Q: What does r²SCAN give for AlAu6Ca12 [Im-3, #204]?
A: The free-carrier plasma frequency is 2.28 eV, the rms electron group velocity at EF is 2.82 ×10⁵ m/s and the bulk resistivity × electron mean free path is 28.7 ×10⁻¹⁶ Ω m².

Q: What does r²SCAN give for Y2Zn2Al3 [Cmcm]?
A: The free-carrier plasma frequency is 3.32 eV, the rms electron group velocity at EF is 5.18 ×10⁵ m/s, the bulk resistivity × electron mean free path is 24.8 ×10⁻¹⁶ Ω m², the plasma frequency along the direction where it is lowest is 2.48 eV, the ħω_p (max) is 4.33 eV and the product of resistivity and electron mean free path along the most favourable axis is 15.3 ×10⁻¹⁶ Ω m².

Task: estimate the r²SCAN result for Al3MnPd2Ti3 [P-62m, #189].
Answer: free-carrier plasma frequency 2.25 eV, rms electron group velocity at EF 2.07 ×10⁵ m/s, bulk resistivity × electron mean free path 23.6 ×10⁻¹⁶ Ω m², plasma frequency along the direction where it is lowest 2.15 eV, ħω_p (max) 2.30 eV and product of resistivity and electron mean free path along the most favourable axis 22.4 ×10⁻¹⁶ Ω m²

Q: What does r²SCAN give for Ga3Mg3PdSi2 [P-62m, #189]?
A: The free-carrier plasma frequency is 4.52 eV, the rms electron group velocity at EF is 8.87 ×10⁵ m/s, the bulk resistivity × electron mean free path is 22.4 ×10⁻¹⁶ Ω m², the plasma frequency along the direction where it is lowest is 4.11 eV, the ħω_p (max) is 5.25 eV and the product of resistivity and electron mean free path along the most favourable axis is 18.1 ×10⁻¹⁶ Ω m².

Task: estimate the r²SCAN result for Y3Ni2Sn2 [Immm].
Answer: free-carrier plasma frequency 2.16 eV, rms electron group velocity at EF 3.13 ×10⁵ m/s, bulk resistivity × electron mean free path 35.7 ×10⁻¹⁶ Ω m², plasma frequency along the direction where it is lowest 1.52 eV, ħω_p (max) 2.75 eV and product of resistivity and electron mean free path along the most favourable axis 21.9 ×10⁻¹⁶ Ω m²

Task: estimate the r²SCAN result for Ag3Ba8Pt2 [C2/m, #12].
Answer: free-carrier plasma frequency 1.98 eV, rms electron group velocity at EF 3.13 ×10⁵ m/s, bulk resistivity × electron mean free path 41.7 ×10⁻¹⁶ Ω m², plasma frequency along the direction where it is lowest 1.84 eV, ħω_p (max) 2.07 eV and product of resistivity and electron mean free path along the most favourable axis 38.5 ×10⁻¹⁶ Ω m²

Q: What does r²SCAN give for Ba3Ir2O9Y [P-3m1, #164]?
A: The free-carrier plasma frequency is 1.13 eV, the rms electron group velocity at EF is 1.88 ×10⁵ m/s, the bulk resistivity × electron mean free path is 79.9 ×10⁻¹⁶ Ω m², the plasma frequency along the direction where it is lowest is 0.82 eV, the ħω_p (max) is 1.25 eV and the product of resistivity and electron mean free path along the most favourable axis is 69.5 ×10⁻¹⁶ Ω m².

Task: estimate the r²SCAN result for MgO10Pa4 [I4/m, #87].
Answer: free-carrier plasma frequency 1.17 eV, rms electron group velocity at EF 1.30 ×10⁵ m/s, bulk resistivity × electron mean free path 50.0 ×10⁻¹⁶ Ω m², plasma frequency along the direction where it is lowest 0.99 eV, ħω_p (max) 1.25 eV and product of resistivity and electron mean free path along the most favourable axis 43.5 ×10⁻¹⁶ Ω m²

Task: estimate the r²SCAN result for Pd15Sc4Sn [P4/mmm, #123].
Answer: free-carrier plasma frequency 3.58 eV, rms electron group velocity at EF 3.82 ×10⁵ m/s, bulk resistivity × electron mean free path 17.5 ×10⁻¹⁶ Ω m², plasma frequency along the direction where it is lowest 2.90 eV, ħω_p (max) 3.87 eV and product of resistivity and electron mean free path along the most favourable axis 15.7 ×10⁻¹⁶ Ω m²

Task: estimate the r²SCAN result for CaAu2Zn2In [P-3m1].
Answer: free-carrier plasma frequency 6.77 eV, rms electron group velocity at EF 10.8 ×10⁵ m/s, bulk resistivity × electron mean free path 12.0 ×10⁻¹⁶ Ω m², plasma frequency along the direction where it is lowest 5.09 eV, ħω_p (max) 7.47 eV and product of resistivity and electron mean free path along the most favourable axis 10.3 ×10⁻¹⁶ Ω m²

Task: estimate the r²SCAN result for Ga3Ru4W [R-3m, #166].
Answer: free-carrier plasma frequency 3.51 eV, rms electron group velocity at EF 4.63 ×10⁵ m/s, bulk resistivity × electron mean free path 19.1 ×10⁻¹⁶ Ω m², plasma frequency along the direction where it is lowest 2.96 eV, ħω_p (max) 3.75 eV and product of resistivity and electron mean free path along the most favourable axis 16.8 ×10⁻¹⁶ Ω m²

Task: estimate the r²SCAN result for PtTiZn [Cmcm, #63].
Answer: free-carrier plasma frequency 3.26 eV, rms electron group velocity at EF 3.72 ×10⁵ m/s, bulk resistivity × electron mean free path 19.1 ×10⁻¹⁶ Ω m², plasma frequency along the direction where it is lowest 3.04 eV, ħω_p (max) 3.44 eV and product of resistivity and electron mean free path along the most favourable axis 16.5 ×10⁻¹⁶ Ω m²

Q: What does r²SCAN give for B2Co2Hf [I4/mmm, #139]?
A: The free-carrier plasma frequency is 5.91 eV, the rms electron group velocity at EF is 6.47 ×10⁵ m/s, the bulk resistivity × electron mean free path is 9.38 ×10⁻¹⁶ Ω m², the plasma frequency along the direction where it is lowest is 4.84 eV, the ħω_p (max) is 7.61 eV and the product of resistivity and electron mean free path along the most favourable axis is 6.16 ×10⁻¹⁶ Ω m².

Q: What does r²SCAN give for B6CrMn2 [Immm, #71]?
A: The free-carrier plasma frequency is 1.80 eV, the rms electron group velocity at EF is 3.03 ×10⁵ m/s, the bulk resistivity × electron mean free path is 51.4 ×10⁻¹⁶ Ω m², the plasma frequency along the direction where it is lowest is 1.47 eV, the ħω_p (max) is 2.15 eV and the product of resistivity and electron mean free path along the most favourable axis is 37.7 ×10⁻¹⁶ Ω m².

Q: What does r²SCAN give for SSiTi [P4/nmm, #129]?
A: The free-carrier plasma frequency is 2.26 eV, the rms electron group velocity at EF is 3.75 ×10⁵ m/s, the bulk resistivity × electron mean free path is 39.4 ×10⁻¹⁶ Ω m², the plasma frequency along the direction where it is lowest is 0.97 eV, the ħω_p (max) is 2.68 eV and the product of resistivity and electron mean free path along the most favourable axis is 28.8 ×10⁻¹⁶ Ω m².

Task: estimate the r²SCAN result for AuIn4Na2Pd [Amm2, #38].
Answer: free-carrier plasma frequency 4.85 eV, rms electron group velocity at EF 7.52 ×10⁵ m/s, bulk resistivity × electron mean free path 16.7 ×10⁻¹⁶ Ω m², plasma frequency along the direction where it is lowest 3.99 eV, ħω_p (max) 5.27 eV and product of resistivity and electron mean free path along the most favourable axis 14.5 ×10⁻¹⁶ Ω m²